| Compound | Symmetry | System | Functional | Remark | net spin magnetization integrated over the cell [Bohr magnetons] | Maximum local spin moment [Bohr magnetons] |
|---|---|---|---|---|---|---|
| Ga$_{7}$AlAs$_{7}$Sb | R3m | neutral gallium vacancy (VGa) (site 7 of 7), 48-atom cell | DFT-r2SCAN | doubtful | 0.249 | 0.055 |
| CuZn$_{2}$WO$_{6}$ | P1 | neutral oxygen vacancy (VO) (site 1 of 6), 30-atom cell | DFT-HSE06 | - | 1 | 0.750 |
| BiI | P$\bar{1}$ | neutral iodine vacancy (VI) (site 3 of 4), 32-atom cell | rVV10 | - | 0.999 | 0.298 |
| Ba3PAs | Cmmm | Sn substituting for As (4-fold site), 1 in 6 | SOGGA | doubtful: the moment doesn't fit the electron count, so bands are partly filled on this k-mesh | 0.756 | 0.205 |
| chalcopyrite CuBSe2 | I-42d | Cl substituting for Se, 1 in 16 | DFT-r2SCAN | doubtful | 0.333 | 0.061 |
| InAlPAs | Cm | neutral Al vacancy (next to 1 As and 3 P), 36-atom cell | DFT-PBEsol | doubtful | 0.460 | 0.076 |
| MgZn$_{2}$S$_{3}$ | Pmn2$_{1}$ | antimony replacing sulfur (SbS) (next to 1 Mg and 3 Zn), 1 in 12 | DFT-r2SCAN | doubtful | 0.333 | 0.090 |
| Te$_{4}$O$_{9}$ | R$\bar{3}$ | iron replacing tellurium (FeTe) (6-fold site), 1 in 8 | MS2 | doubtful: the moment doesn't fit the electron count, so bands are partly filled on this k-mesh | 3.556 | 2.222 |